DFT results

low-density amorphous InGaZnO₄ (5.24 g/cm³), O atom (bonded to 1 In, 1 Ga and 1 Zn at 1.88 to 2.22 Å), defect-free, melt-quenched sample 1
functional: LAK on r2SCAN geometries
remark: such values missed their lab check; a learned potential made the glass; the sign means little, as η is near 1
quadrupole coupling C_Q of ¹⁷O: -5.01 MHz